Relaxed structures from a DFT study of these cases:
- an O vacancy with added F near the interface of amorphous SiO2 on β-Ga2O3(-201)
- an O vacancy near the interface of amorphous SiO2 on β-Ga2O3(-201)

They can include metastable forms and reference structures, such as a clean host or a free molecule. Learned potentials proposed many of the starting structures, and made any amorphous part.

A periodic cell (FGa60O156Si33, charge +1), relaxed in r2SCAN:
250
Lattice="10.5862 0 0 0.3246 10.5813 0 0 0 27.0751" pbc="T T T"
Ga 4.099 6.845 0.296
Ga 7.999 0.599 0.377
Ga 10.264 2.902 0.631
Ga 1.753 4.782 0.686
O 9.778 1.125 0.862
O 3.511 5.176 0.86
O 5.822 7.176 0.912
O 8.049 9.405 0.918
O 1.423 3.051 1.139
O 8.957 6.548 1.081
O 2.052 0.358 1.234
Ga 6.374 8.846 1.313
O 10.749 8.903 1.271
O 6.942 1.65 1.428
O 3.035 8.01 1.38
O 4.121 2.396 1.51
O 6.293 4.482 1.491
O 5.136 10.124 1.522
O 9.072 3.867 1.583
O 0.83 5.993 1.693
Ga 4.54 4.125 2.24
Ga 0.148 0.086 2.283
Ga 7.458 3.237 2.327
Ga 6.597 6.131 2.346
Ga 9.037 8.461 2.281
Ga 5.329 1.204 2.362
Ga 2.451 2.096 2.422
Ga 1.477 7.561 2.426
Ga 3.523 9.614 2.406
Ga 9.696 5.468 2.552
O 7.2 7.997 2.987
O 0.791 1.523 3.339
O 1.715 9.32 3.332
O 9.533 10.052 3.283
O 2.986 3.678 3.416
O 5.084 5.685 3.397
O 10.043 7.287 3.43
O 3.501 0.76 3.46
O 5.783 2.88 3.467
O 7.952 5.3 3.46
O 6.37 0.101 3.652
O 8.532 2.277 3.672
O 0.136 4.381 3.741
O 4.538 8.548 3.676
O 2.321 6.539 3.787
Ga 8.044 0.597 4.187
Ga 10.231 2.686 4.216
Ga 1.845 4.825 4.245
Ga 4.043 6.885 4.269
Ga 6.198 9.04 4.266
Ga 1.546 9.425 5.227
Ga 3.418 0.94 5.31
Ga 5.599 3.081 5.284
Ga 7.779 5.223 5.307
Ga 9.943 7.322 5.296
O 3.223 9.842 5.85
O 5.101 1.406 5.885
O 7.288 3.55 5.878
O 9.468 5.65 5.901
O 1.039 7.772 5.861
O 0.057 0.039 6.017
O 6.584 6.417 6.025
O 8.731 8.513 6
O 7.894 0.715 6.062
O 2.262 2.145 6.084
O 10.096 2.812 6.085
O 4.44 4.257 6.084
O 1.685 4.917 6.106
O 3.855 7.03 6.112
O 6.021 9.163 6.089
Ga 9.398 10.038 7.045
Ga 6.108 0.357 7.129
Ga 0.703 1.56 7.087
Ga 8.308 2.457 7.087
Ga 2.896 3.669 7.123
Ga 10.512 4.545 7.114
Ga 5.059 5.791 7.107
Ga 2.089 6.666 7.091
Ga 7.208 7.921 7.107
Ga 4.243 8.799 7.116
O 9.506 1.216 8.095
O 3.284 5.41 8.122
O 0.545 6.079 8.134
O 5.454 7.547 8.099
O 2.696 8.201 8.118
O 7.623 9.675 8.087
O 4.866 10.349 8.123
O 6.785 1.872 8.184
O 1.112 3.315 8.159
O 8.96 3.945 8.182
O 1.707 0.49 8.326
O 6.103 4.719 8.326
O 8.252 6.816 8.303
O 10.418 8.95 8.258
O 3.927 2.611 8.384
Ga 9.946 7.275 8.835
Ga 7.783 5.145 8.917
Ga 1.52 9.392 8.856
Ga 3.385 0.941 8.965
Ga 5.607 3.061 8.976
Ga 9.348 1.345 9.937
Ga 0.956 3.432 10.031
Ga 3.137 5.516 9.974
Ga 5.28 7.667 9.958
Ga 7.44 9.822 9.953
O 6.995 8.1 10.422
O 9.161 10.248 10.413
O 4.827 5.969 10.476
O 0.424 1.773 10.576
O 2.644 3.865 10.611
O 2.024 6.764 10.738
O 9.827 7.311 10.69
O 4.183 8.926 10.673
O 1.334 9.431 10.699
O 5.988 0.38 10.816
O 3.163 1.114 10.793
O 5.615 3.237 10.835
O 7.664 5.196 10.792
O 10.361 4.575 10.925
O 8.323 2.289 11.272
Ga 7.991 7.04 11.615
Ga 10.229 9.171 11.611
Ga 0.501 6.173 11.692
Ga 2.686 8.34 11.721
Ga 5.753 4.924 11.806
Ga 1.478 0.719 11.887
Ga 4.708 10.445 11.923
Ga 6.448 1.856 11.986
Ga 3.554 2.82 12.022
Ga 8.78 4.134 11.993
O 8.663 8.649 12.477
O 10.394 0.168 12.644
O 6.38 6.478 12.628
O 2.955 10.006 12.662
O 4.767 1.585 12.777
O 4.215 4.426 12.844
O 0.722 7.857 12.818
O 1.944 2.3 12.924
Ga 9.134 1.402 12.96
O 1.446 5.148 12.996
O 8.982 5.945 12.95
O 3.661 7.287 12.976
O 6.986 3.677 13.178
O 5.713 9.377 13.17
O 7.483 0.745 13.349
O 9.701 3.099 13.349
Ga 3.111 5.694 13.608
Ga 7.491 9.511 13.557
Ga 0.859 3.538 13.733
Ga 5.394 7.639 13.709
Si 8.427 6.569 14.432
O 7.391 7.842 14.53
Si 0.577 7.882 14.456
Si 6.996 3.857 14.841
O 0.884 9.389 14.913
O 1.687 6.852 15.04
O 9.796 7.225 15.041
O 7.807 5.247 15.171
O 0.741 4.19 15.437
O 4.807 7.243 15.376
O 7.678 2.55 15.531
O 5.508 3.954 15.51
O 9.262 0.398 15.621
O 3.159 5.124 15.611
Si 1.532 5.482 15.933
Si 0.498 10.438 16.08
O 1.149 1.144 16.279
Si 8.12 1.275 16.421
O 3.239 2.766 16.438
Si 4.181 4.072 16.409
Si 4.836 8.049 16.737
O 3.892 9.393 16.812
O 6.875 0.361 16.921
O 6.365 8.501 17.107
Si 2.109 1.991 17.307
O 1.034 5.917 17.372
O 0.53 9.525 17.399
O 8.929 1.746 17.73
O 4.441 4.581 17.927
O 4.208 7.156 17.955
Si 6.743 9.787 18.009
O 2.973 1.024 18.244
O 1.277 2.949 18.32
Si 3.796 10.087 18.291
O 7.856 3.993 18.458
O 9.123 6.283 18.468
O 6.437 6.145 18.707
Si 10.737 6.222 18.693
Si 4.835 5.929 18.783
O 5.348 10.101 18.825
Si 0.997 9.159 18.904
Si 8.428 2.586 19.007
O 7.991 9.454 19.009
Si 7.847 5.491 19.086
O 2.585 9.362 19.125
O 0.651 7.629 19.258
O 7.163 1.807 19.677
Si 0.618 3.436 19.732
O 0.481 5.045 19.724
O 10.563 10.061 19.796
O 9.734 2.789 19.916
Si 9.029 9.722 20.229
O 4.295 5.936 20.311
O 7.915 5.39 20.692
O 1.439 3.084 21.049
O 8.207 0.406 21.091
O 5.422 0.911 21.237
O 9.111 8.51 21.301
Si 6.967 1.449 21.448
O 7.45 3 21.689
O 3.27 10.318 21.717
Si 4.372 5.648 21.929
Si 7.315 4.561 21.954
Si 4.107 0.84 22.162
O 3.536 2.334 22.229
O 5.736 4.813 22.164
O 3.023 4.84 22.347
Si 2.335 3.374 22.356
O 0.889 8.79 22.511
Si 9.84 8.645 22.759
Si 2.144 9.8 22.818
O 4.491 6.937 22.916
F 7.047 1.136 23.05
O 8.259 4.97 23.189
O 1.151 0.594 23.317
O 9.303 9.993 23.485
O 9.339 7.36 23.608
O 4.491 0.521 23.7
O 1.43 3.125 23.712
O 3.027 9.2 24.032
Si 8.257 6.264 24.153
O 6.724 6.712 24.243
Si 0.869 1.751 24.381
Si 5.198 7.213 24.382
O 9.869 1.635 24.714
O 5.476 8.785 24.727
Si 4.355 9.919 24.662
Si 8.938 0.274 24.855
O 8.671 5.824 25.638
O 4.274 6.65 25.576
O 7.641 0.731 25.681
O 1.588 1.464 25.831
O 9.889 9.739 25.905
O 4.029 10.526 26.133
O 10.784 7.252 26.316
O 1.768 9.399 26.342
Si 2.204 0.206 26.666
O 10.696 4.649 26.714
Si 0.329 8.809 26.684
Si 9.764 6.056 26.777

A periodic cell (FGa60O156Si33, charge +1), relaxed in r2SCAN:
250
Lattice="10.5862 0 0 0.3246 10.5813 0 0 0 27.0751" pbc="T T T"
Ga 3.973 6.88 0.336
Ga 7.953 0.669 0.423
Ga 10.198 2.954 0.638
Ga 1.684 4.813 0.677
O 9.74 1.171 0.87
O 3.432 5.204 0.925
O 5.727 7.217 0.866
O 7.973 9.458 0.881
O 2.055 0.319 1.135
O 1.386 3.053 1.053
O 8.861 6.624 1.184
O 10.671 8.946 1.247
Ga 6.3 8.883 1.267
O 2.946 8.048 1.408
O 6.894 1.699 1.47
O 4.084 2.432 1.492
O 6.244 4.527 1.484
O 5.086 10.168 1.522
O 9.017 3.925 1.596
O 0.738 6.041 1.658
Ga 4.492 4.159 2.249
Ga 0.079 0.106 2.266
Ga 7.403 3.294 2.347
Ga 6.548 6.178 2.318
Ga 8.962 8.479 2.256
Ga 5.275 1.245 2.364
Ga 2.407 2.123 2.362
Ga 1.388 7.597 2.439
Ga 3.459 9.659 2.388
Ga 9.636 5.505 2.605
O 7.125 8.037 2.956
O 0.747 1.555 3.283
O 1.637 9.37 3.321
O 9.453 10.083 3.255
O 3.431 0.793 3.435
O 2.926 3.689 3.4
O 5.033 5.739 3.379
O 10.009 7.337 3.44
O 5.72 2.939 3.467
O 7.889 5.335 3.475
O 6.305 0.148 3.661
O 8.49 2.314 3.676
O 10.685 4.399 3.733
O 4.467 8.598 3.668
O 2.256 6.563 3.773
Ga 7.985 0.635 4.177
Ga 10.196 2.699 4.207
Ga 1.806 4.845 4.234
Ga 3.978 6.93 4.24
Ga 6.133 9.08 4.245
Ga 1.492 9.479 5.214
Ga 3.362 0.978 5.284
Ga 5.557 3.114 5.282
Ga 7.739 5.256 5.318
Ga 9.9 7.373 5.299
O 3.168 9.884 5.845
O 5.041 1.442 5.87
O 7.242 3.584 5.88
O 9.435 5.694 5.893
O 0.998 7.824 5.856
O 0.005 0.091 6.002
O 6.546 6.459 6.017
O 8.686 8.559 5.992
O 7.846 0.753 6.054
O 2.204 2.18 6.059
O 10.053 2.848 6.074
O 4.394 4.3 6.06
O 1.639 4.956 6.091
O 3.809 7.076 6.088
O 5.974 9.199 6.073
Ga 9.351 10.091 7.039
Ga 6.061 0.393 7.108
Ga 0.65 1.602 7.09
Ga 8.268 2.491 7.088
Ga 2.852 3.696 7.085
Ga 10.472 4.584 7.104
Ga 5.024 5.833 7.075
Ga 2.048 6.713 7.054
Ga 7.164 7.966 7.094
Ga 4.198 8.837 7.101
O 9.464 1.26 8.108
O 1.07 3.353 8.14
O 3.247 5.454 8.07
O 0.528 6.12 8.14
O 5.408 7.588 8.084
O 2.66 8.218 8.13
O 7.586 9.71 8.073
O 4.825 10.382 8.109
O 6.729 1.906 8.153
O 8.914 3.999 8.151
O 10.385 8.992 8.227
O 1.672 0.527 8.315
O 6.055 4.767 8.316
O 8.214 6.856 8.284
O 3.879 2.656 8.353
Ga 9.907 7.32 8.799
Ga 1.482 9.432 8.836
Ga 3.353 0.982 8.943
Ga 5.565 3.098 8.943
Ga 7.74 5.186 8.906
Ga 3.115 5.531 9.884
Ga 5.226 7.727 9.94
Ga 7.443 9.834 9.937
Ga 9.307 1.393 9.978
Ga 0.909 3.47 10.013
O 6.955 8.121 10.393
O 9.166 10.263 10.388
O 4.772 6.029 10.47
O 0.413 1.8 10.561
O 2.597 3.913 10.577
O 9.81 7.373 10.654
O 4.149 8.989 10.676
O 1.31 9.407 10.678
O 5.995 0.376 10.816
O 3.174 1.173 10.771
O 5.531 3.256 10.8
O 7.609 5.245 10.779
O 10.268 4.597 10.852
O 2.104 6.646 11.001
O 8.208 2.406 11.105
Ga 7.919 7.068 11.605
Ga 10.216 9.225 11.621
Ga 0.292 6.208 11.717
Ga 5.774 4.952 11.755
Ga 2.652 8.478 11.756
Ga 1.467 0.825 11.893
Ga 6.515 1.862 11.926
Ga 3.618 2.82 11.931
Ga 8.751 4.058 11.941
Ga 4.714 10.488 11.934
O 8.618 8.689 12.426
O 6.338 6.514 12.631
O 10.411 0.196 12.653
O 4.166 4.483 12.728
O 2.938 10.123 12.672
O 4.833 1.62 12.754
Ga 2.935 5.802 12.795
O 0.733 7.933 12.844
O 1.987 2.373 12.883
O 9.019 6.017 12.884
O 1.242 5.194 12.975
O 3.621 7.433 13.034
O 7.011 3.764 13.107
O 5.675 9.384 13.191
O 7.521 0.759 13.323
O 9.735 3.078 13.339
Ga 9.25 1.314 13.462
Ga 7.449 9.541 13.526
Ga 0.903 3.56 13.762
Ga 5.352 7.636 13.755
Si 8.507 6.633 14.398
Si 0.679 7.873 14.496
O 7.454 7.89 14.508
Si 7.006 3.979 14.769
O 1.782 6.837 15.036
O 9.858 7.272 15.019
O 0.957 9.402 14.995
O 7.912 5.296 15.11
O 9.443 0.741 15.372
O 7.621 2.621 15.448
O 1.061 4.162 15.445
O 5.537 4.18 15.395
O 5.029 7.249 15.482
Si 1.683 5.528 16.029
Si 0.272 0.002 16.056
O 1.361 1.195 16.153
Si 8.209 1.411 16.327
O 3.256 5.308 16.306
O 3.555 2.782 16.375
Si 4.374 4.174 16.529
O 7.15 0.313 16.835
Si 5.09 7.993 16.882
O 4.124 9.312 16.956
Si 2.357 2.036 17.165
O 6.616 8.484 17.241
O 0.787 5.994 17.27
O 10.833 9.731 17.351
O 9.046 1.935 17.572
O 5.019 4.459 18.005
Si 7.018 9.832 18.03
O 3.132 1.039 18.139
O 1.517 3.04 18.113
O 4.571 7.051 18.098
O 8.427 4.351 18.314
Si 4.073 10.167 18.341
Si 8.71 2.858 18.846
Si 0.437 6.311 18.799
O 5.65 10.327 18.792
Si 5.193 5.814 18.915
O 9.437 6.664 18.98
O 6.757 6.188 19.133
O 8.225 9.598 19.09
Si 8.242 5.621 19.319
O 1.374 7.491 19.31
O 3.03 9.495 19.366
Si 0.909 3.422 19.568
O 7.413 2.306 19.653
O 0.795 5.018 19.687
O 10.027 2.78 19.753
O 10.874 9.8 19.822
Si 1.668 8.911 19.966
O 4.45 5.688 20.347
Si 9.307 9.743 20.295
O 1.778 2.88 20.776
O 8.396 5.085 20.834
O 8.721 0.565 21.029
Si 7.552 1.649 21.147
O 9.158 8.606 21.463
O 1.934 8.754 21.543
F 4.761 9.742 21.503
O 6.176 1.009 21.643
O 3.62 1.606 21.86
Si 4.619 5.274 21.91
Si 2.638 2.854 22.119
Si 7.689 4.388 22.108
O 6.092 4.617 22.054
Si 4.757 0.544 22.189
O 7.997 2.807 22.163
O 3.494 4.193 22.305
O 4.417 6.506 22.945
Si 1.67 9.224 23.046
O 1.077 0.233 23.142
Si 9.312 8.675 23.092
O 1.674 2.698 23.43
O 8.362 4.998 23.42
O 0.299 8.475 23.52
O 8.815 10.152 23.575
O 4.689 0.292 23.779
O 8.403 7.567 23.82
O 3.013 9.003 23.907
Si 0.978 1.456 24.191
Si 7.879 6.154 24.421
Si 4.932 6.876 24.451
O 9.995 1.572 24.596
O 6.297 6.047 24.633
O 5.424 8.433 24.567
Si 4.362 9.634 24.576
Si 8.883 0.404 24.902
O 1.745 1.232 25.623
O 3.848 6.647 25.62
O 7.69 1.047 25.747
O 8.464 5.826 25.864
O 9.795 9.823 25.912
O 4.043 10.157 26.088
O 10.584 7.286 26.305
O 1.682 9.291 26.272
Si 2.241 0.026 26.589
O 10.607 4.692 26.73
Si 10.796 8.831 26.655
Si 9.656 6.082 26.875

A periodic cell (FGa60O156Si33, charge +1), relaxed in r2SCAN:
250
Lattice="10.5862 0 0 0.3246 10.5813 0 0 0 27.0751" pbc="T T T"
Ga 7.941 0.601 0.417
Ga 3.983 6.779 0.381
Ga 10.209 2.89 0.629
Ga 1.687 4.766 0.688
O 9.732 1.108 0.863
O 5.738 7.149 0.869
O 7.987 9.388 0.882
O 3.423 5.14 1.026
O 2.162 0.299 1.098
O 1.377 3.021 1.102
O 8.867 6.569 1.168
Ga 6.311 8.816 1.261
O 10.659 8.909 1.254
O 2.95 7.989 1.395
O 5.093 10.113 1.437
O 6.901 1.647 1.462
O 4.1 2.389 1.488
O 6.25 4.473 1.491
O 9.027 3.868 1.583
O 0.736 6.008 1.645
Ga 0.043 0.052 2.291
Ga 5.278 1.182 2.337
Ga 7.416 3.238 2.34
Ga 4.508 4.092 2.29
Ga 6.56 6.12 2.328
Ga 8.963 8.418 2.261
Ga 3.47 9.614 2.339
Ga 2.423 2.056 2.35
Ga 1.397 7.548 2.444
Ga 9.649 5.451 2.593
O 7.128 7.981 2.957
O 0.752 1.489 3.282
O 1.64 9.328 3.302
O 9.436 10.024 3.274
O 3.455 0.732 3.417
O 2.948 3.599 3.445
O 5.055 5.686 3.406
O 10.016 7.286 3.437
O 5.736 2.889 3.468
O 7.908 5.286 3.473
O 6.299 0.093 3.634
O 4.474 8.551 3.632
O 8.501 2.261 3.667
O 10.701 4.347 3.722
O 2.27 6.502 3.763
Ga 7.97 0.593 4.178
Ga 10.206 2.65 4.203
Ga 1.823 4.784 4.234
Ga 3.986 6.889 4.234
Ga 6.13 9.03 4.24
Ga 1.501 9.45 5.201
Ga 3.372 0.948 5.266
Ga 5.564 3.083 5.282
Ga 7.749 5.223 5.316
Ga 9.908 7.34 5.297
O 1.01 7.793 5.84
O 3.178 9.852 5.829
O 5.05 1.408 5.861
O 7.252 3.551 5.875
O 9.445 5.66 5.89
O 0.012 0.062 5.992
O 6.558 6.429 6.015
O 8.694 8.527 5.99
O 7.843 0.72 6.051
O 2.215 2.148 6.052
O 10.059 2.817 6.068
O 4.405 4.272 6.061
O 1.647 4.925 6.089
O 3.818 7.049 6.079
O 5.98 9.166 6.065
Ga 2.055 6.686 7.047
Ga 9.357 10.062 7.033
Ga 6.068 0.367 7.107
Ga 0.657 1.574 7.081
Ga 8.274 2.467 7.088
Ga 2.86 3.669 7.082
Ga 10.479 4.557 7.103
Ga 5.033 5.807 7.074
Ga 7.172 7.938 7.093
Ga 4.204 8.809 7.093
O 9.468 1.234 8.098
O 1.077 3.329 8.134
O 3.256 5.433 8.066
O 0.534 6.098 8.135
O 5.415 7.563 8.08
O 2.666 8.195 8.119
O 7.59 9.683 8.071
O 4.831 10.357 8.099
O 6.733 1.883 8.155
O 8.918 3.975 8.155
O 10.393 8.968 8.219
O 1.68 0.504 8.306
O 3.89 2.633 8.347
O 6.066 4.745 8.317
O 8.223 6.832 8.285
Ga 9.915 7.3 8.8
Ga 1.49 9.409 8.828
Ga 3.361 0.959 8.933
Ga 5.571 3.079 8.947
Ga 7.747 5.168 8.916
Ga 3.121 5.521 9.881
Ga 5.231 7.711 9.938
Ga 7.45 9.815 9.938
Ga 9.311 1.377 9.967
Ga 0.911 3.462 10.007
O 6.958 8.104 10.397
O 9.168 10.254 10.39
O 4.78 6.013 10.472
O 0.413 1.793 10.554
O 2.6 3.904 10.569
O 9.815 7.372 10.655
O 4.158 8.983 10.658
O 1.319 9.406 10.668
O 6.005 0.361 10.818
O 3.186 1.167 10.757
O 5.536 3.247 10.805
O 10.262 4.594 10.836
O 7.604 5.246 10.793
O 2.105 6.643 10.988
O 8.217 2.389 11.113
Ga 7.903 7.072 11.634
Ga 10.213 9.207 11.615
Ga 0.296 6.205 11.703
Ga 2.663 8.474 11.748
Ga 5.771 4.953 11.777
Ga 1.487 0.799 11.861
Ga 6.521 1.846 11.924
Ga 3.627 2.808 11.919
Ga 8.749 4.058 11.932
Ga 4.727 10.474 11.939
O 8.621 8.679 12.453
O 10.439 0.17 12.643
O 4.159 4.471 12.733
O 6.319 6.515 12.677
O 2.96 10.115 12.659
O 4.844 1.613 12.753
Ga 2.936 5.803 12.792
O 0.745 7.951 12.834
O 1.995 2.35 12.868
O 1.245 5.175 12.945
O 9.018 6.025 12.894
O 3.645 7.422 13.005
O 7.015 3.778 13.104
O 5.683 9.385 13.207
O 7.547 0.748 13.343
O 9.739 3.072 13.32
Ga 9.278 1.302 13.402
Ga 7.456 9.527 13.559
Ga 0.91 3.543 13.727
Ga 5.339 7.655 13.836
Si 8.5 6.653 14.403
Si 0.691 7.899 14.483
O 7.397 7.869 14.556
Si 7.026 3.994 14.761
O 1.773 6.803 14.96
O 9.842 7.345 15
O 7.938 5.301 15.119
O 1.017 9.378 15.073
O 9.568 0.77 15.366
O 7.647 2.628 15.415
O 1.052 4.131 15.421
O 5.556 4.214 15.399
O 4.728 7.478 15.537
Si 1.658 5.517 15.972
Si 0.348 0.004 16.078
Si 8.267 1.404 16.245
O 1.459 1.16 16.283
O 3.559 2.777 16.346
O 3.229 5.29 16.285
Si 4.371 4.175 16.509
O 7.269 0.185 16.578
Si 4.846 8.02 17.025
O 0.702 6.054 17.143
Si 2.396 2.105 17.244
O 6.398 8.493 17.234
O 3.902 9.292 17.406
O 9.008 1.93 17.547
O 10.846 9.957 17.492
Si 6.947 9.884 17.818
O 4.973 4.394 18.004
O 1.567 3.162 18.156
O 8.386 4.413 18.212
O 4.434 6.942 18.169
O 3.282 1.261 18.296
O 5.394 0.128 18.464
Si 0.265 6.495 18.619
Si 4.031 10.31 18.698
Si 8.697 2.932 18.76
O 9.25 6.751 18.819
Si 0.864 9.475 18.941
O 8.064 9.52 18.922
Si 5.075 5.71 18.974
O 1.009 7.872 18.985
O 6.627 6.121 19.209
O 2.302 10.161 19.159
Si 8.152 5.643 19.262
O 7.371 2.413 19.517
Si 0.863 3.663 19.545
O 0.703 5.267 19.558
O 10.02 2.909 19.668
O 10.38 9.965 20.047
Si 8.81 9.702 20.338
O 4.405 9.854 20.259
O 4.305 5.464 20.384
O 8.443 5.098 20.761
O 1.643 3.368 20.885
Si 7.183 1.81 21.005
O 7.846 0.379 21.086
F 5.644 1.718 21.302
O 8.67 8.492 21.415
O 2.87 1.264 21.532
O 2.279 9.29 21.648
Si 3.584 10.293 21.589
Si 4.577 5.011 21.933
O 7.914 2.795 22.043
Si 7.727 4.403 22.039
O 6.149 4.681 21.983
Si 2.471 2.718 22.078
O 3.721 3.699 22.348
O 4.249 6.173 23.022
Si 9.123 8.578 22.98
O 4.404 10.141 22.989
O 10.736 8.284 23.051
Si 1.533 9.1 23.076
O 1.546 2.578 23.423
O 8.396 4.972 23.373
O 8.832 10.08 23.531
O 0.951 0.027 23.582
O 8.304 7.525 23.872
O 2.672 8.491 24.051
Si 0.844 1.442 24.325
Si 4.059 9.324 24.346
Si 7.852 6.069 24.419
Si 4.841 6.631 24.479
O 5.212 8.227 24.544
O 9.842 1.589 24.632
O 6.272 5.906 24.623
Si 8.822 0.318 24.884
O 7.59 0.87 25.737
O 3.827 6.37 25.7
O 3.907 10.257 25.691
O 1.571 1.354 25.789
O 8.478 5.749 25.847
O 9.811 9.756 25.863
O 10.591 7.255 26.294
O 1.68 9.302 26.327
Si 2.23 0.062 26.532
O 10.627 4.646 26.721
Si 10.799 8.8 26.667
Si 9.669 6.036 26.859
